DFT-LDA gives BaFeO$_3$ (No. 221) a density of states within about 0.4 eV of the Fermi energy of 0.271 states/eV per atom, a spin polarization near the Fermi level of -20.00 %, a Hill-averaged shear modulus G$_H$ of 111.3 GPa, a Young's modulus (Voigt–Reuss–Hill average) of 277.3 GPa, an elastic modulus C$_{11}$ of 295.4 GPa and an elastic modulus C$_{12}$ of 124.5 GPa.
DFT (PBE) gives neutral antisite germanium on the silicon sublattice ($\mathrm{Ge_{Si}}$) in GeSiW (No. 107) (27-atom host supercell) a density of states within about 0.4 eV of the Fermi energy of 0.203 states/eV per atom.
DFT (PBE) predicts that a neutral native nitrogen interstitial ($\mathrm{N_{i}}$) in C$_3$Hf$_2$NZr$_2$ (No. 166) (32-atom host supercell) has a density of states within about 0.4 eV of the Fermi energy of 0.162 states/eV per atom.
r2SCAN meta-GGA predicts that neutral antisite tantalum on the tungsten sublattice ($\mathrm{Ta_{W}}$) in C$_3$TaW$_2$ (No. 187) (24-atom host supercell) has a density of states within about 0.4 eV of the Fermi energy of 0.416 states/eV per atom.
r²SCAN+D3(BJ)-ATM predicts that MoNbS$_2$Se$_2$ (No. 187) has a density of states within about 0.4 eV of the Fermi energy of 0.359 states/eV per atom.
DFT-LDA predicts that nitrogen replacing sulfur ($\mathrm{N_{S}}$) (site 4 of 4) in Mo$_3$NbS$_8$ (No. 44) (x_N = 12.5%) (remark: doubtful: the average over energy may be far from the value at the Fermi level itself, and can even change the other way) has a density of states within about 0.4 eV of the Fermi energy of 0.257 states/eV per atom.
DFT-LDA predicts that fluorite-type CoSi$_2$ has a density of states within about 0.4 eV of the Fermi energy of 0.350 states/eV per atom.
r2SCAN meta-GGA gives a neutral Mo-on-Ta antisite (next to 6 N) in TaMoCN (P-6m2) (32-atom cell) a density of states within about 0.4 eV of the Fermi energy of 0.384 states/eV per atom.